Computed values

Q: What does r2SCAN+SOC give for a neutral Ca-on-Y antisite defect (Ca<sub>Y</sub>) in Ba2 Ca1 Te4 Y1 (P2/m, #10) (32-atom simulation cell)?
A: The density of states N(E) averaged over approximately E<sub>F</sub> ± 0.4 eV is 0.275 states/eV per atom.

Task: estimate the MGGAC result for Pt1 Rh2 Ru7 (P-6m2, #187).
Answer: density of states N(E) averaged over approximately E<sub>F</sub> ± 0.4 eV 0.995 states/eV per atom

Task: estimate the LDA result for a neutral vacancy on the Pd sublattice (V<sub>Pd</sub>) (site 3 of 5) in Ag1 Hf1 Pd14 (P4/mmm, #123) (32-atom simulation cell).
Answer: density of states N(E) averaged over approximately E<sub>F</sub> ± 0.4 eV 1.187 states/eV per atom

Task: estimate the LAK result for a Sb substitutional on Se (Sb<sub>Se</sub>) in Al1 As1 Se1 Zn1 (R3m, #160) (substituted fraction x = 1/7) (remark: doubtful: the moment doesn't fit the electron count, so bands are partly filled on this k-mesh).
Answer: cell spin magnetic moment 0.865 μB and maximum site-projected spin moment 0.150 μB